| Formula | Case | Theory | Remark | Polarisation switching barrier [meV per formula unit] | Energy difference between the reversed and initial states at fixed dopant positions [meV per formula unit] | c-axis spontaneous polarization, half the polarization change on switching [μC cm⁻²] |
|---|---|---|---|---|---|---|
| Ca-substituted polar orthorhombic ZrO₂ with Ca on 3.12% of cation sites and 1.56% of the O sites vacant to compensate it | (001) film at -1% biaxial strain, one quasi-random Zr31CaO63 cell, uniform polarization reversal through the tetragonal structure | DFT-PBEsol | not checked against measurements | 32.4 | 14.7 | 52.2 |